Simulation summary

[AM05] NaCu4S4 [P-3m1]: energy of formation = -0.37 eV/atom
[HSE06 hybrid DFT] H₈Mn₃P₂O₁₂ [P2₁/c, monoclinic] (remark: not the ground state): energy of formation = -1.71 eV/atom
[rev-vdW-DF2] Pt₅SSe₈Te [P3m1, trigonal]: energy of formation = -0.37 eV/atom
[HSE06 hybrid DFT] In2ZrC [P63/mmc]: energy of formation = 0.74 eV/atom
[r2SCAN+SOC] CdK₂ [P6/mmm, hexagonal]: energy of formation = 0.12 eV/atom
[rSCAN] Pt₆GeSi₂ [Fmmm, orthorhombic] (remark: doubtful: it includes the strain energy of another functional's geometry): energy of formation = -0.63 eV/atom
[LAK] PbHfSc [P4/nmm, tetragonal] (remark: doubtful: it includes the strain energy of another functional's geometry): energy of formation = -0.24 eV/atom
[PET-OMat-S+D3(BJ) (machine-learned potential)] Sb₂Ga₃As₅ [Imm2, orthorhombic]: energy of formation = -0.07 eV/atom
[DFT (PBEsol)] SnIn₂Cu₃ [Amm2, orthorhombic]: energy of formation = 0.12 eV/atom
[DFT (PBEsol)] GePb₃ [Pmmn, orthorhombic]: energy of formation = 0.31 eV/atom
[r2SCAN meta-GGA] Al₃Ag₃Ti₂ [Pmmm, orthorhombic]: energy of formation = -0.16 eV/atom
[PET-OMat-S (machine-learned potential)] IrErSi₃ [I4mm, tetragonal]: energy of formation = -0.76 eV/atom